the reaction Al(CH3CH(CH2)CH3)3* + TiF4* → Al(CH3CH(CH2)CH3)3F* + TiF3* on Al-terminated γ-TiAl(110) by RPBE//rev-vdW-DF2 (remark: a lower path, on which other bonds change too, may exist; a much lower path may exist; further bonds break past the saddle) → energy barrier measured from the isolated adsorbed reactants 2.13 eV
amorphous In-Ga-Zn oxide (In:Ga:Zn = 2:1:1), O atom (neighbours Ga at 2.00 Å (which has 5 O), In at 2.06 Å (4 O), In at 2.27 Å (5 O), In at 2.31 Å (3 O); 2.82 Å from the defect) at an O vacancy holding one H (charge -1; as H on metal; the missing O was bonded to 4 In; nearest metals In at 1.9 Å, In at 2.4 Å, In at 2.7 Å, In at 2.9 Å and In at 3.5 Å) by HSE06 ΔSCF on r²SCAN geometries (remark: not checked against measurements; a learned potential made the glass; it may ionize in a larger cell; metals trap two of the electrons, and in HSE06 such forms are almost never as stable as charge +1; without the cell's charged background, about 0.2 eV higher per unit of positive charge) → O 1s core-level shift (CLS) from the mean O binding energy in the pristine film 0.30 eV
amorphous Al2O3 with 7.2 F atoms/nm², surface Al atom (bonded to F and 4 O, and to F of the adsorbate; 3.3 Å below the adsorbate-free surface's top heavy atom) beside intact adsorbed BF3, adsorbed at an areal density of 0.90/nm² by HSE06 ΔSCF on r²SCAN+rVV10 geometries (remark: its lab check passed, but had no case like this; one small patch, and a learned potential made the glass; the surface is metastable, as it has a lower form; its calibration, in a metal, may not carry over; a bond of the surface opens) → Al 2p3/2 BE (vs. E_vac of the adsorbate-free surface, one-point calibration to experiment) 81.56 eV
migration of the H atom deeper into IrSi at its Si-terminated (011) surface, axes b < a < c, the most weakly bound atom of an adsorbed layer of 10.2 H atoms/nm² (8 per cell), with the others left on the surface, from its most stable site up to 2.15 Å deep to that 2.15 to 4.3 Å deep, no tunneling by BEEF-vdW + harmonic transition-state theory on rescaled rev-vdW-DF2 geometries and vibrations (remark: not checked against measurements; a whole plane shifted sideways, so it may depend on the slab's size) → log10 of the rate coefficient in 1/s at 200 °C 7.4, log10 of the rate coefficient in 1/s at 300 °C 8.4, log10 of the rate coefficient in 1/s at 400 °C 9.1
gas-phase reaction SrCl2 → SrCl + Cl by PBE0-D3(BJ) (remark: not checked against measurements) → bond dissociation enthalpy at 298 K 466.3 kJ mol⁻¹, entropy change of the reaction at 298 K and 1 bar 111 J/(mol K)
an isolated pair of neutral Sc and Mo atoms, lowest electronic state found, head-on collision, by centre-of-mass energy by scalar-relativistic MP2 (remark: not checked against measurements; far from CCSD(T), as second order isn't enough) → internuclear separation at closest approach for E = 3 eV 1.554 Å, internuclear separation at closest approach for E = 10 eV 1.427 Å, internuclear separation at closest approach for E = 30 eV 1.255 Å
Ca-substituted m-phase HfO2 (P21/c) with a Ca cation fraction of 3.12% and a compensating O-vacancy fraction of 1.56%, polar-phase (111) in-plane lattice, ε∥ = +3%, this phase in its lowest-energy epitaxial orientation, single quasirandom Hf31CaO63 supercell by r²SCAN+rVV10 (remark: not checked against measurements) → εr^S (static, mean) 18.3, zero-frequency out-of-plane permittivity, strain-clamped, with long axis roughly 55° and twofold axis roughly 55° from the film normal and the normal in the obtuse monoclinic angle 18.8, mean optical dielectric constant 4.63, lowest principal static κ at fixed strain 15.1, second-largest principal static permittivity at constant strain 19.2, largest principal static relative permittivity ε^S 20.5
S interstitial embedded within the layer of free-standing monolayer TiS3 by r²SCAN+rVV10 (remark: the same atoms are lower as another defect; such values missed their lab check) → (+/2+) charge transition level above the VBM -0.56 eV, (+/2+) charge transition level below the CBM 1.08 eV, Fermi-level position of the +2/+1 charge-state transition, with the vacuum level as zero -6.15 eV, (0/+) charge transition level above the VBM 0.00 eV, donor ionization energy (0/+) 0.52 eV, Fermi-level position of the +1/0 charge-state transition, with the vacuum level as zero -5.59 eV
amorphous indium gallium zinc oxide with an atomic ratio of In:Ga:Zn = 1:2:1, O atom (bonded to 1 In, 2 Ga and 1 Zn; 2.92 Å from the defect) at an O vacancy (charge 0; the missing O was bonded to 3 Ga; nearest metals Ga at 1.5 Å, Ga at 1.7 Å, Ga at 2.6 Å, Ga at 3.4 Å and Zn at 3.4 Å) by DFT-r2SCAN (remark: such values missed their lab check; a learned potential made the glass) → ¹⁷O quadrupole coupling constant (C_Q) -2.13 MHz, asymmetry parameter η of the electric field gradient tensor 0.14
MgO (magnesium monoxide), Mg vacancy, charge -1, spin 1/2, about C4v symmetry, nucleus: O with 6 Mg at 2.08 to 2.15 Å, 2.93 Å from the atom with the most spin, mean of 4 alike by DFT-HSE06 (remark: HSE06, which gave the structure, may spread the hole too far) → ¹⁷O Fermi contact term -2.09 MHz, ¹⁷O axial hyperfine parameter b with A∥ = a + 2b -4.89 MHz, nuclear quadrupole coupling constant of ¹⁷O -0.69 MHz, ηQ 0.61, ∫(ρ↑ − ρ↓) dV over the atom's Voronoi cell 0.027 electrons, local s-channel spin population (PAW-sphere projection) 0.001 electrons
F at the (10-12)[1-210] symmetric tilt grain boundary of hcp Ru, area per solute atom of 0.69 nm² by DFT-r2SCAN (remark: not checked against measurements) → energy change on moving the solute from a substitutional site in bulk Ru to the free-surface site where cleavage leaves it -4.02 eV
surface step SiH3OC(CH3)(CHC(CH3)(O))* → SiH2OC(CH3)(CHC(CH3)(O))* + H* on the Ir(111) surface by harmonic transition-state theory on r²SCAN+rVV10//rev-vdW-DF2 (remark: the same calculation in rev-vdW-DF2 missed its lab check on barriers; a pose with a barely broken bond is lower; the barrier may be far too high, as the path may not begin at the reactant's lowest pose; it probably has a faster way to split; no saddle was found on the path; further bonds break past the saddle) → log10 of the reverse rate coefficient in s⁻¹ per surface site at 300 °C, for unit coverages of the reacting species -10.5
surface reaction Al(N(CH3)2)2(ads) + ScI3(ads) → Al(N(CH3)2)2I(ads) + ScI2(ads) on Al/Sc-terminated Al3Sc(111) by r²SCAN+rVV10//rev-vdW-DF2 (remark: this method puts whole depositions too far uphill) → reaction energy at infinite separation of the adsorbed species 0.78 eV
amorphous indium gallium zinc oxide with an atomic ratio of In:Ga:Zn = 3:1:2, O atom (bonded to 2 In, 1 Ga and 1 Zn; 3.48 Å from the defect) at an O vacancy (charge 0; the missing O was bonded to 1 In, 1 Ga and 2 Zn; nearest metals Ga at 1.8 Å, Zn at 1.9 Å, Zn at 2.4 Å, In at 2.5 Å and In at 3.4 Å) by DFT-r2SCAN (remark: such values missed their lab check; a learned potential made the glass) → ¹⁷O quadrupole coupling constant (C_Q) 4.08 MHz, asymmetry parameter η of the electric field gradient tensor 0.75
amorphous HfO2 surface with an OH density of 6.7 nm⁻², benzoic acid adsorbed, in-plane cell area 1.19 nm², pressure of the gas 10 Pa by transition-state theory on r²SCAN+rVV10 (remark: not checked against measurements; one patch of a glass that a learned potential made) → log10 of the equilibrium site occupancy (fraction of sites) by the intact molecule at 250 °C, neglecting reactions 0.0
gaseous [AlBr3]2, name: aluminium tribromide dimer by ωB97M-V//ωB97X-D3(BJ) → vertical ionization energy 10.74 eV, adiabatic ionization potential 9.64 eV